DFT results

r2SCAN, with independent particles predicts that B19 WIr has a k_film(193 nm) of 2.90, a film refractive index at 193 nm of 1.58 and a film thickness required to reach an optical density of 3 at 193 nm of 37 nm.

r²SCAN gives RbGaSi7P2 [P2_1/c, no. 14] a r2SCAN-BTE κl ∥ a at 300 K of 8.64 W/m·K, a lattice thermal cond. κ_latt ∥ b (T = 300 K, r2SCAN, Boltzmann eq.) of 7.88 W/m·K, a phonon thermal conductivity along the c axis at 300 K from r2SCAN Boltzmann transport calculations of 2.22 W/m·K, a phonon MFP at 50% of cumulative κL at 300 K from the Boltzmann transport equation with r2SCAN of 28.0 nm, a κL (avg., isotopically pure, 300 K, r2SCAN-BTE) of 6.43 W/m·K and a 4ph scattering rate Γ_4ph normalised by the total rate for heat-carrying modes at 300 K (BTE with r2SCAN force constants) of 8.3 %.